Simulation summary

amorphous Al2O3 with 7.2 OH per nm², trimethylindium adsorbed on a full inhibitor layer of aniline (bound by aniline + OH* → C6H6N* + H2O; 4.5 per nm²), less one molecule per cell,, 1.11 nm² cell, gas at 10 Pa | transition-state theory on r²SCAN+rVV10 (remark: not checked against measurements; one patch of a glass that a learned potential made; the slab has a lower form; with estimated vibrations) | log10 of the equilibrium fractional coverage by the intact molecule, ignoring reactions (250 °C) -5.1